formula & case & method & remark & result \\
\hline
(101)-oriented alpha-cristobalite SiO₂ with 4.9 Q3 Si-OH surface sites per nm² & band of the Si-O stretch of OH bonded to Si (mixed with the bend of OH bonded to Si; motion of the slab's own bonds; 5 modes per cell) at the reacting site before the step O-SiMe3* + AlMe3 → O-AlMe2* + SiMe4 (earlier: SiMe3(NMe2) binds at O-H and loses NMe2 as HNMe2), slab model with a cell area of 1.6 nm² & DFT (PBEsol) & not checked against measurements & IR band intensity per simulation cell (electric field along the surface normal) 340 km/mol \\
amorphous InGaO_x (In/Ga = 1/1) & O atom (bonded to 1 In and 2 Ga at 1.83 to 2.11 Å), quenched sample no. 5, free of defects & HSE06 on r²SCAN geometries & such values missed their lab check; a learned potential made the glass & C_Q (e²qQ/h) of ¹⁷O 5.20 MHz \\